Relaxed structures from a DFT study of SiI3 adsorbed on Si-terminated TiSi(210) (axes b < c < a)

They can include metastable forms and reference structures, such as a clean host or a free molecule. Learned potentials proposed many of the starting structures, and made any amorphous part.

A slab (I3Si33Ti32), relaxed in rev-vdW-DF2 with the first 36 atoms held:
68
Lattice="10.9641 0 0 -4.5495 8.8918 0 0 0 25" pbc="T T F"
Si -0.157 1.901 6
Si 4.657 3.206 6
Si -2.432 6.347 6
Si 2.382 7.652 6
Ti 2.087 3.151 6.142
Ti 6.984 4.295 6.142
Ti -0.188 7.597 6.142
Ti 4.709 8.741 6.142
Ti 1.447 0.019 6.636
Ti 6.344 1.162 6.636
Ti -0.828 4.465 6.636
Ti 4.069 5.608 6.636
Si 3.774 1.107 6.778
Si 8.588 2.413 6.778
Si 1.499 5.553 6.778
Si 6.313 6.859 6.778
Si 8.401 0.67 8.426
Si 2.251 1.975 8.426
Si 6.126 5.116 8.426
Si -0.024 6.421 8.426
Ti -0.319 1.92 8.568
Ti 4.578 3.064 8.568
Ti -2.594 6.366 8.568
Ti 2.303 7.51 8.568
Ti 7.73 3.234 9.062
Ti 1.663 4.377 9.062
Ti 5.455 7.68 9.062
Ti -0.612 8.823 9.062
Si 6.182 1.181 9.204
Si -0.907 4.322 9.204
Si 3.907 5.627 9.204
Si -3.182 8.768 9.204
Si -0.155 0.744 10.852
Si 3.72 3.885 10.852
Si -2.43 5.19 10.852
Si 1.445 8.331 10.852
Ti 8.238 0.678 11.032
Ti 2.17 1.83 11.02
Ti 5.965 5.139 11.015
Ti -0.106 6.282 11.039
Ti 5.324 2.012 11.508
Ti -0.731 3.141 11.501
Ti 3.048 6.455 11.5
Ti -3.013 7.591 11.5
Si 7.652 3.108 11.647
Si 1.522 4.359 11.613
Si 5.364 7.565 11.677
Si -0.767 8.818 11.668
Ti 3.594 3.973 13.335
Ti -2.454 5.081 13.34
Ti 1.323 8.36 13.345
Ti -0.194 0.638 13.355
Si 6.206 3.943 13.401
Si 1.334 2.736 13.483
Si -0.96 7.176 13.523
Si 3.913 8.38 13.516
Ti 0.662 5.28 13.757
Ti 7.902 1.923 13.931
Ti 5.573 6.313 13.943
Ti 2.909 0.808 13.96
Si 5.232 1.885 14.138
Si -3.219 7.586 14.148
Si -0.882 3.207 14.159
Si 2.907 6.332 14.151
Si 5.262 2.489 16.466
I 5.524 5.373 16.616
I 2.748 0.934 16.694
I 7.907 1.681 16.734
